PBEsol ΔSCF on r2SCAN+rVV10 geometries run on aminated (001) surface of monoclinic HfO2 with 3.8 bridging NH2 and 3.8 bridging OH groups per nm², O atom (in HO2; bonded to H and O; donating an H bond to O) of reacted O3 (split into HO2 (with H from the slab, on Hf) and H2NO (with NH2 from the slab, with no bond to the surface)), areal coverage of 0.95 per square nanometer (remark: its lab check passed, but had no case like this; the surface is metastable, as it has a lower form; other products may be lower; less sure, as electrons probably drifted into a level that the hole pulls down) finished: core-level O 1s binding energy (from the vacuum level of the adsorbate-free surface, calibrated to one measured line) = 537.47 eV, core-level O 1s binding-energy shift (relative to the substrate's own line) = 2.65 eV